Within r2SCAN+rVV10, Cl-passivated Si(111) slab, one Cl per top Si atom, with 10.4 Cl per square nanometre adsorbed on it (in-plane supercell area: 1.15 nm2) (remark: a rebuilt layer, which a real surface needn't reach; from a provisional projection) is found to have a mean Cl-Si ICOHP for added Cl bonded to 1 Si of -7.08 eV and an average covalent bond order ICOBI between Cl and Si for newly added Cl bonded to 1 Si of 0.89.